Computed values

Formula	Symmetry	Functional	Remark	Hole conductivity effective mass (directional harmonic mean) [m_0]
CdZnSSe	P3m1	TASK	-	0.489
LaGd3O6	P3m1	r2SCAN+rVV10	doubtful	1.343